DFT results

We ran ωB97M-V/SMD//B3LYP-D4 on the third transition state in the aqueous cleavage of the Ge-Se bond of GeH2(OH)-SeGeH3 (a cluster model of GeSe) by acid hydrolysis with H3O⁺ (3 further explicit waters, etchant at 1 mol/L, associative path; at this point: Ge-Se breaks and H transfer) and found that its Wiberg bond order (WBO) of the germanium–selenium bond to the leaving group is 0.16, its partial charge on the central Ge from IAO population analysis is 1.14 e and its IAO partial charge of the leaving selenium atom is -0.20 e.